Computed values

Compound  Symmetry  System  Functional  Result
RhPdIn2  P4/mmm  -  r²SCAN  lattice constant a 3.160 Å; unit-cell edge length c 6.793 Å
FeSnPb  No. 46  -  GGA-PBEsol  net magnetization 0.61 μB/atom
SrRuAlO6  No. 149  (11-20)-oriented surface, slab thickness = 5.0 Å  HSEsol  net magnetization 0.11 μB/atom
CaCu4P2  R-3m  Si substituting for P, 1 in 8  r²SCAN  energy of substitution 0.83 eV